First-principles data

crystal	symmetry	functional	result
rhombohedral ZrLi2I6	R-3, #148	r²SCAN+rVV10	hole effective mass in the ab plane 2.2 m_e; m_h* along c 0.54 m_e
antiperovskite Ca3BiN	Pm-3m	r2SCAN	bulk modulus divided by modulus of rigidity 1.15; longitudinal sound velocity 5.13 km/s; shear-wave speed c_s 3.26 km/s; average acoustic velocity 3.58 km/s; characteristic Debye temperature Θ 373 K; κ_L,min 0.79 W/(m·K)
monoclinic U2InTl3Se6	C2/m, #12	r²SCAN+rVV10	Tl 6s PDOS at E_F (states/eV/Tl atom) 0.005; Tl 6p PDOS at E_F (states/eV/Tl atom) 0.089; In 5s PDOS at E_F (states/eV/In atom) 0.48; In 5p PDOS at E_F (states/eV/In atom) 0.017; U 6d PDOS at E_F (states/eV/U atom) 0.25; U 5f PDOS at E_F (states/eV/U atom) 0.73
La2Au3InGa4	P-4m2	r2SCAN	optical reflectivity R at 450 nm 52 %; optical reflectivity R at 550 nm 53 %; optical reflectivity R at 633 nm 54 %; optical reflectivity R at 650 nm 54 %
hexagonal Ga3Y10Te3	P-62m, #189	r2SCAN	ρ × λ (worst axis) 45.2 ×10⁻¹⁶ Ω m²
monoclinic Ni8Fe2Ge	C2/m, #12	r2SCAN	Fe 3d PDOS at E_F (states/eV/Fe atom) 0.59; Ni 3d PDOS at E_F (states/eV/Ni atom) 0.66; Ge 4s PDOS at E_F (states/eV/Ge atom) 0.067; Ge 4p PDOS at E_F (states/eV/Ge atom) 0.28
orthorhombic In6Cu6La	Immm, #71	r2SCAN	plasma frequency ω_p 5.02 eV; r.m.s. Fermi speed 8.54 ×10⁵ m/s; bulk resistivity × electron mean free path 17.4 ×10⁻¹⁶ Ω m²; lowest Drude plasma frequency 4.53 eV; maximum plasma frequency 5.77 eV; ρλ product along the best axis 13.1 ×10⁻¹⁶ Ω m²
rhombohedral Co8TaHf2Sc	R3m, #160	r2SCAN	shortest Co–Co distance 2.41 Å; minimum tantalum–cobalt bond distance d_min 2.79 Å; minimum scandium–cobalt bond distance d_min 2.80 Å; minimum hafnium–cobalt bond distance d_min 2.82 Å
tetragonal iron thioaluminate	I-42m, #121	r2SCAN	electric field gradient V_zz at S -6.80 ×10²¹ V/m²; asymmetry parameter η of the S EFG tensor 0.52; magnitude of C_Q(S) 11.4 MHz; position of the highest-frequency peak in the sulfur NQR spectrum 5.96 MHz
tetragonal ordered Mg0.5Zn0.5Ru	P4mm, #99	r2SCAN	ε′(633 nm) 9.4; imaginary permittivity ε″ at 633 nm 55
ScFe2C2	Fddd	r2SCAN	interband contribution to ε_2 at 3 eV 12; interband contribution to ε_2 at 5 eV 11
orthorhombic Ga4Ag	Cmcm, #63	r2SCAN	ε′(633 nm) -13; imaginary permittivity ε″ at 633 nm 37
Bi2TeI	R-3m	r²SCAN+rVV10	mean atoms-in-molecules (AIM) basin volume for Bi 33.0 Å³; mean atoms-in-molecules (AIM) basin volume for Te 42.0 Å³; mean atoms-in-molecules (AIM) basin volume for I 44.6 Å³
monoclinic ReRb2O4	C2/m, #12	r2SCAN	Rb 4p orbital occupancy per atom 6.0; occupied Rb 4p band center relative to the valence band maximum -11.73 eV; Re 5d orbital occupancy per atom 4.2; occupied Re 5d band center relative to the valence band maximum -6.71 eV; O 2p orbital occupancy per atom 4.9; occupied O 2p band center relative to the valence band maximum -5.01 eV
C2H4K2N2O5	P21/c	r²SCAN+rVV10	44 component of the elastic stiffness tensor in Voigt notation 9.8 GPa; 55 component of the elastic stiffness tensor in Voigt notation 7.7 GPa; 66 component of the elastic stiffness tensor in Voigt notation 12.0 GPa; 15 component of the elastic stiffness tensor in Voigt notation 2.0 GPa; 25 component of the elastic stiffness tensor in Voigt notation -4.1 GPa; 35 component of the elastic stiffness tensor in Voigt notation -2.2 GPa
monoclinic C10H12Br4O	P21, #4	r²SCAN+rVV10 shifted to the HSE06 gap	lowest photon energy with direct absorption coefficient α_dir ≥ 1 μm⁻¹ 4.60 eV; theoretical onset energy in excess of the band gap E_g 0.15 eV; lowest photon energy with direct absorption coefficient α_dir ≥ 10 μm⁻¹ 4.64 eV; 589 nm absorption coefficient due to k-conserving transitions 0.00 per μm; maximum theoretical PV efficiency for a 0.5-micrometer-thick absorber (direct absorption only) 0.0 %